the AbA BcB AbA BcB polytype of 4-layer MoSe2 (stacking order: bottom → top, anions: uppercase) was studied in r2SCAN+rVV10, where its distance between neighboring atomic planes at the interface of layers 1 and 2 from the bottom equals 3.251 Å, its distance between neighboring atomic planes at the interface of layers 2 and 3 from the bottom equals 3.245 Å and its distance between neighboring atomic planes at the interface of layers 3 and 4 from the bottom equals 3.254 Å.

a 5-layer stack of GaSe in AbbA CaaC AbbA CaaC AbbA stacking (stacking order: bottom → top, anions: uppercase) was studied in DFT (LDA) (remark: not checked against measurements), where its distance between neighboring atomic planes at the interface of layers 1 and 2 from the bottom equals 3.096 Å, its distance between neighboring atomic planes at the interface of layers 2 and 3 from the bottom equals 3.094 Å, its distance between neighboring atomic planes at the interface of layers 3 and 4 from the bottom equals 3.094 Å and its distance between neighboring atomic planes at the interface of layers 4 and 5 from the bottom equals 3.096 Å.

a WS2/MoS2/WS2 trilayer with AbA BaB AbA stacking (stacking sequence read from the bottom up, capital letters denote anions, lattice-matched by strain) was studied in DFT (LDA) (remark: not checked against measurements), where its distance between neighboring atomic planes at the interface of layers 1 and 2 from the bottom equals 2.938 Å and its distance between neighboring atomic planes at the interface of layers 2 and 3 from the bottom equals 2.938 Å.

a 5-layer stack of H-MoTe2 in AbA CaC AbA CaC AbA stacking (sites lettered from the bottom, anions in capitals) was studied in rev-vdW-DF2 (remark: not checked against measurements), where its distance between neighboring atomic planes at the interface of layers 1 and 2 from the bottom equals 3.443 Å, its distance between neighboring atomic planes at the interface of layers 2 and 3 from the bottom equals 3.446 Å, its distance between neighboring atomic planes at the interface of layers 3 and 4 from the bottom equals 3.446 Å and its distance between neighboring atomic planes at the interface of layers 4 and 5 from the bottom equals 3.443 Å.

Within DFT (LDA), a 3-layer stack of MoS2 in AbA BcB CaC stacking (sites lettered from the bottom, anions in capitals) (remark: not checked against measurements) is found to have a distance between neighboring atomic planes at the interface of layers 1 and 2 from the bottom of 2.890 Å and a distance between neighboring atomic planes at the interface of layers 2 and 3 from the bottom of 2.891 Å.

5-layer WS2 with AbA CaC AcA CbC BcB stacking (stacking order: bottom → top, anions: uppercase) was studied in optB86b-vdW (remark: not checked against measurements), where its distance between neighboring atomic planes at the interface of layers 1 and 2 from the bottom equals 3.068 Å, its distance between neighboring atomic planes at the interface of layers 2 and 3 from the bottom equals 3.075 Å, its distance between neighboring atomic planes at the interface of layers 3 and 4 from the bottom equals 3.066 Å and its distance between neighboring atomic planes at the interface of layers 4 and 5 from the bottom equals 3.075 Å.

Within rev-vdW-DF2, a 5-layer stack of BN in Ab Bc Ab Ca Ac stacking (stacking order: bottom → top, anions: uppercase) (remark: not checked against measurements) is found to have a distance between neighboring atomic planes at the interface of layers 1 and 2 from the bottom of 3.272 Å, a distance between neighboring atomic planes at the interface of layers 2 and 3 from the bottom of 3.261 Å, a distance between neighboring atomic planes at the interface of layers 3 and 4 from the bottom of 3.259 Å and a distance between neighboring atomic planes at the interface of layers 4 and 5 from the bottom of 3.285 Å.

Within optB86b-vdW, a 3-layer stack of MoSi2N4 in AbBcBbA BaAcAaB AbBcBbA stacking (stacking order: bottom → top, anions: uppercase) (remark: not checked against measurements) is found to have a distance between neighboring atomic planes at the interface of layers 1 and 2 from the bottom of 2.887 Å and a distance between neighboring atomic planes at the interface of layers 2 and 3 from the bottom of 2.887 Å.

Within DFT (LDA), a stack of α-In2Se3-type In2S3 (fourfold side down), α-In2Se3-type In2S3 (fourfold side up) and α-In2Se3-type In2S3 (fourfold side down) (bottom to top) in AbBcA BcAaB AbBcA stacking (stacking order: bottom → top, anions: uppercase) (remark: not checked against measurements) is found to have a distance between neighboring atomic planes at the interface of layers 1 and 2 from the bottom of 2.695 Å and a distance between neighboring atomic planes at the interface of layers 2 and 3 from the bottom of 2.882 Å.

Within r2SCAN+rVV10, a stack of α-In2Se3 (fourfold side up), α-In2Se3 (fourfold side down) and α-In2Se3 (fourfold side down) (bottom to top) in AcBbA CbBaC AbBcA stacking (stacking order: bottom → top, anions: uppercase) (remark: not checked against measurements; rough, as the gap is nearly or fully closed) is found to have a distance between neighboring atomic planes at the interface of layers 1 and 2 from the bottom of 3.087 Å and a distance between neighboring atomic planes at the interface of layers 2 and 3 from the bottom of 3.098 Å.

Within r2SCAN+rVV10, a 5-monolayer WSe2 film with AbA BaB AbA BaB AbA stacking order (stacking order: bottom → top, anions: uppercase) is found to have a distance between neighboring atomic planes at the interface of layers 1 and 2 from the bottom of 3.269 Å, a distance between neighboring atomic planes at the interface of layers 2 and 3 from the bottom of 3.262 Å, a distance between neighboring atomic planes at the interface of layers 3 and 4 from the bottom of 3.262 Å and a distance between neighboring atomic planes at the interface of layers 4 and 5 from the bottom of 3.269 Å.

Within DFT (LDA), a 6-layer stack of InSe in AbbA BccB CaaC AbbA BccB CaaC stacking (stacking order: bottom → top, anions: uppercase) (remark: not checked against measurements) is found to have a distance between neighboring atomic planes at the interface of layers 1 and 2 from the bottom of 2.866 Å, a distance between neighboring atomic planes at the interface of layers 2 and 3 from the bottom of 2.865 Å, a distance between neighboring atomic planes at the interface of layers 3 and 4 from the bottom of 2.871 Å, a distance between neighboring atomic planes at the interface of layers 4 and 5 from the bottom of 2.866 Å and a distance between neighboring atomic planes at the interface of layers 5 and 6 from the bottom of 2.867 Å.

a stack of MoSe2, WSe2 and WSe2 (bottom to top) in AbA BcB CbC stacking (stacking sequence read from the bottom up, capital letters denote anions, lattice-matched by strain) was studied in rev-vdW-DF2 (remark: not checked against measurements), where its distance between neighboring atomic planes at the interface of layers 1 and 2 from the bottom equals 3.171 Å and its distance between neighboring atomic planes at the interface of layers 2 and 3 from the bottom equals 3.175 Å.